Task: estimate the optB88-vdW result for Sn [Cmcm].
Answer: density of states within about 0.4 eV of the Fermi level 0.101 states/eV per atom

Task: estimate the HSE result for tetragonal LiSr₂CuO₄ [#123] (on the lattice of LiSr2AgO4).
Answer: calculated band gap 1.6 eV

Q: What does DFT-LDA give for ScAl2Si2 [P-3m1] (remark: without LO-TO splitting)?
A: The highest zone-center phonon is 400 cm⁻¹.

Q: What does HSE give for monoclinic ordered Ba₀.₃₇₅Sr₀.₆₂₅Sn₂ [#6]?
A: The formation energy is -0.5 eV per atom.